Simulation summary

* O4SiZr (I41/amd, tetragonal), La–vacancy defect pair (La_Zr–V_O), q = +2, S = 1/2, approximately C1 symmetry: r2SCAN on HSE06 geometries (remark: the defect's images may have set the spin's place) total lanthanum spin population 0.01 electrons, total oxygen spin population 1.03 electrons, total silicon spin population -0.01 electrons, total zirconium spin population -0.02 electrons
* monoclinic O2Zr (P21/c, monoclinic), La–Sc defect pair (La_Zr–Sc_Zr), q = -1, S = 1/2, approximately C1 symmetry: DFT-HSE06 (remark: this charge is never the stable one) total lanthanum spin population 0.02 electrons, total oxygen spin population 1.01 electrons, total scandium spin population -0.01 electrons, total zirconium spin population -0.02 electrons